Computed values

Crystal	Case	Method	Remark	Result
substitutional nitrogen impurity (N_O) in amorphous InGaZnO₄	where the host O had bonds of 1.89 Å to Ga, 1.95 Å to Zn and 2.12 Å to In	DFT (r2SCAN)	a learned potential made the glass; not checked against measurements, and a related check on crystals missed; one site in one model	O vacancy filling energy relative to ½N₂ (q = 0 empty, q = -1 filled, EF at the CBM, negative if exothermic) -0.07 eV; O vacancy filling energy relative to ½N₂ (q = +2 empty, q = -1 filled, EF at the CBM, negative if exothermic) 0.27 eV
substitutional N on the O site in amorphous Ga-Zn-O (Ga:Zn = 2:1)	O site, first coordination shell in the undefected structure: 2 Ga (1.84, 1.88 Å) + 1 Zn (1.96 Å)	HSE06 (relaxed in HSE06)	a learned potential made the glass; not checked against measurements, and a related check on crystals missed; one site in one model	O vacancy filling energy relative to ½N₂ (q = 0 empty, q = -1 filled, EF at the CBM, negative if exothermic) -0.75 eV; O vacancy filling energy relative to ½N₂ (q = +2 empty, q = -1 filled, EF at the CBM, negative if exothermic) -2.00 eV
substitutional N on the O site in amorphous In-Zn-O (In:Zn = 1:1)	O site, original bond lengths 1.93 Å (Zn) and 2.11, 2.13, 2.62 Å (In)	HISS	a learned potential made the glass; not checked against measurements, and a related check on crystals missed; one site in one model	O vacancy filling energy relative to ½N₂ (q = 0 empty, q = -1 filled, EF at the CBM, negative if exothermic) 0.17 eV; O vacancy filling energy relative to ½N₂ (q = +2 empty, q = -1 filled, EF at the CBM, negative if exothermic) -0.45 eV
substitutional F on the O site in amorphous In-Zn-O (In:Zn = 1:2)	mean of the values at the individual sites	HISS	a learned potential made the glass; not checked against measurements; the sites that gave a value needn't be typical	O vacancy filling energy relative to ½F₂ (q = 0 empty, q = +1 filled, EF at the CBM, negative if exothermic) -4.47 eV
N on O's site in amorphous In-Ga oxide (In:Ga = 3:1)	mean over sites	hybrid DFT (HSE06)	a learned potential made the glass; not checked against measurements, and a related check on crystals missed	O vacancy filling energy relative to ½N₂ (q = +2 empty, q = -1 filled, EF at the CBM, negative if exothermic) 1.25 eV
substitutional F on the O site in amorphous Ga-Zn-O (Ga:Zn = 1:1)	O site, original bond lengths 1.80 Å (Ga), 1.85 Å (Zn), 1.96 Å (Zn)	HSE06 (relaxed in HSE06)	a learned potential made the glass; not checked against measurements; one site in one model; includes a lasting rearrangement of the glass	O vacancy filling energy relative to ½F₂ (q = 0 empty, q = +1 filled, EF at the CBM, negative if exothermic) -3.25 eV; O vacancy filling energy relative to ½F₂ (q = +2 empty, q = +1 filled, EF at the CBM, negative if exothermic) -4.90 eV
one N atom replacing one O atom in amorphous In-Ga-Zn oxide (In:Ga:Zn atomic ratio 2:1:2)	O site, original bond lengths 1.97 Å (Zn), 2.04 Å (In), 2.09 Å (In)	hybrid DFT (HSE06)	a learned potential made the glass; not checked against measurements, and a related check on crystals missed; one site in one model	O vacancy filling energy relative to ½N₂ (q = 0 empty, q = -1 filled, EF at the CBM, negative if exothermic) 1.21 eV; O vacancy filling energy relative to ½N₂ (q = +2 empty, q = -1 filled, EF at the CBM, negative if exothermic) 0.89 eV
substitutional Cl on the O site in amorphous In-Ga-O (In:Ga = 1:5)	O site, d(Ga–O) = 1.83, 1.95, 1.95 Å in the defect-free cell	hybrid DFT (HSE06)	a learned potential made the glass; not checked against measurements; one site in one model	O vacancy filling energy relative to ½Cl₂ (q = 0 empty, q = +1 filled, EF at the CBM, negative if exothermic) -2.13 eV; O vacancy filling energy relative to ½Cl₂ (q = +2 empty, q = +1 filled, EF at the CBM, negative if exothermic) -2.12 eV
substitutional nitrogen impurity (N_O) in amorphous Ga₂O₃	O site, d(Ga–O) = 1.86, 1.86, 1.91 Å in the defect-free cell	HSE06 (relaxed in HSE06)	a learned potential made the glass; not checked against measurements, and a related check on crystals missed; one site in one model	O vacancy filling energy relative to ½N₂ (q = 0 empty, q = -1 filled, EF at the CBM, negative if exothermic) -1.14 eV; O vacancy filling energy relative to ½N₂ (q = +2 empty, q = -1 filled, EF at the CBM, negative if exothermic) -4.03 eV
one N atom replacing one O atom in amorphous In-Ga-Zn oxide (In:Ga:Zn atomic ratio 4:1:1)	O site, d(In–O) = 2.07, 2.10, 2.23 Å in the defect-free cell	DD-PBE0	a learned potential made the glass; not checked against measurements, and a related check on crystals missed; one site in one model	O vacancy filling energy relative to ½N₂ (q = 0 empty, q = -1 filled, EF at the CBM, negative if exothermic) 1.03 eV; O vacancy filling energy relative to ½N₂ (q = +2 empty, q = -1 filled, EF at the CBM, negative if exothermic) 0.92 eV
substitutional N on the O site in amorphous In-Ga-O (In:Ga = 1:2)	O site, original bond lengths 1.78 Å (Ga), 2.05 Å (In), 2.12 Å (In)	HSE06 (relaxed in HSE06)	a learned potential made the glass; not checked against measurements, and a related check on crystals missed; one site in one model	O vacancy filling energy relative to ½N₂ (q = 0 empty, q = -1 filled, EF at the CBM, negative if exothermic) 0.94 eV; O vacancy filling energy relative to ½N₂ (q = +2 empty, q = -1 filled, EF at the CBM, negative if exothermic) -0.72 eV
one F atom replacing one O atom in amorphous In-Ga-Zn oxide (In:Ga:Zn atomic ratio 1:2:1)	mean of the values at the individual sites	HSE06 (relaxed in HSE06)	a learned potential made the glass; not checked against measurements; the sites that gave a value needn't be typical	O vacancy filling energy relative to ½F₂ (q = 0 empty, q = +1 filled, EF at the CBM, negative if exothermic) -4.27 eV; O vacancy filling energy relative to ½F₂ (q = +2 empty, q = +1 filled, EF at the CBM, negative if exothermic) -4.68 eV
one N atom replacing one O atom in amorphous In-Ga-Zn oxide (In:Ga:Zn atomic ratio 1:3:2)	O site, original bond lengths Ga–O 1.79 Å, Zn–O 1.94 and 2.10 Å, In–O 2.41 Å	HISS	a learned potential made the glass; not checked against measurements, and a related check on crystals missed; one site in one model	O vacancy filling energy relative to ½N₂ (q = 0 empty, q = -1 filled, EF at the CBM, negative if exothermic) 0.53 eV; O vacancy filling energy relative to ½N₂ (q = +2 empty, q = -1 filled, EF at the CBM, negative if exothermic) -1.80 eV
F on O's site in amorphous In-Ga-Zn oxide (In:Ga:Zn = 2:1:1)	at an O site originally bonded to Ga at 1.84 Å, Zn at 1.86 Å, In at 2.14 Å	HISS	a learned potential made the glass; not checked against measurements; one site in one model; includes a lasting rearrangement of the glass	O vacancy filling energy relative to ½F₂ (q = 0 empty, q = +1 filled, EF at the CBM, negative if exothermic) -4.78 eV; O vacancy filling energy relative to ½F₂ (q = +2 empty, q = +1 filled, EF at the CBM, negative if exothermic) -5.19 eV
substitutional F on the O site in amorphous In-Zn-O (In:Zn = 5:1)	4-fold O site, pre-defect distances 1.97/2.01 Å to Zn and 2.16/2.18 Å to In	DFT (r2SCAN)	a learned potential made the glass; not checked against measurements; one site in one model	O vacancy filling energy relative to ½F₂ (q = 0 empty, q = +1 filled, EF at the CBM, negative if exothermic) -5.73 eV; O vacancy filling energy relative to ½F₂ (q = +2 empty, q = +1 filled, EF at the CBM, negative if exothermic) -4.21 eV
one Cl atom replacing one O atom in amorphous In-Ga-Zn oxide (In:Ga:Zn atomic ratio 3:2:1)	O site, original bond lengths 1.97 Å (Ga) and 2.12, 2.19, 2.22 Å (In)	DD-PBE0	a learned potential made the glass; not checked against measurements; one site in one model	O vacancy filling energy relative to ½Cl₂ (q = 0 empty, q = +1 filled, EF at the CBM, negative if exothermic) -1.33 eV; O vacancy filling energy relative to ½Cl₂ (q = +2 empty, q = +1 filled, EF at the CBM, negative if exothermic) -1.88 eV
substitutional F on the O site in amorphous Ga-Zn-O (Ga:Zn = 5:1)	O site, d(Ga–O) = 1.85, 1.85, 1.89 Å in the defect-free cell	DFT (r2SCAN)	a learned potential made the glass; not checked against measurements; one site in one model; a lower form of another sort isn't counted	O vacancy filling energy relative to ½F₂ (q = 0 empty, q = +1 filled, EF at the CBM, negative if exothermic) -3.40 eV; O vacancy filling energy relative to ½F₂ (q = +2 empty, q = +1 filled, EF at the CBM, negative if exothermic) -3.25 eV
one F atom replacing one O atom in amorphous In-Ga-Zn oxide (In:Ga:Zn atomic ratio 1:1:2)	4-fold O site, pre-defect distances 1.97/2.07 Å to Zn and 2.13/2.29 Å to In	hybrid DFT (HSE06)	a learned potential made the glass; not checked against measurements; one site in one model	O vacancy filling energy relative to ½F₂ (q = 0 empty, q = +1 filled, EF at the CBM, negative if exothermic) -4.34 eV; O vacancy filling energy relative to ½F₂ (q = +2 empty, q = +1 filled, EF at the CBM, negative if exothermic) -5.24 eV
one N atom replacing one O atom in amorphous In-Ga-Zn oxide (In:Ga:Zn atomic ratio 1:4:1)	O site, d(Ga–O) = 1.83, 1.92, 2.15 Å in the defect-free cell	DD-PBE0	a learned potential made the glass; not checked against measurements, and a related check on crystals missed; one site in one model	O vacancy filling energy relative to ½N₂ (q = 0 empty, q = -1 filled, EF at the CBM, negative if exothermic) -1.02 eV; O vacancy filling energy relative to ½N₂ (q = +2 empty, q = -1 filled, EF at the CBM, negative if exothermic) -2.29 eV
F on O's site in amorphous In-Ga-Zn oxide (In:Ga:Zn = 4:2:3)	at an O site originally bonded to Ga at 1.82 Å, Zn at 1.97 Å, Zn at 2.02 Å, In at 2.26 Å	DFT (r2SCAN)	a learned potential made the glass; not checked against measurements; one site in one model	O vacancy filling energy relative to ½F₂ (q = 0 empty, q = +1 filled, EF at the CBM, negative if exothermic) -4.78 eV; O vacancy filling energy relative to ½F₂ (q = +2 empty, q = +1 filled, EF at the CBM, negative if exothermic) -3.90 eV
substitutional fluorine impurity (F_O) in amorphous In₂O₃	mean over 3 sites with 3 In around the replaced O	hybrid DFT (HSE06)	a learned potential made the glass; not checked against measurements; the sites that gave a value needn't be typical	O vacancy filling energy relative to ½F₂ (q = +2 empty, q = +1 filled, EF at the CBM, negative if exothermic) -3.80 eV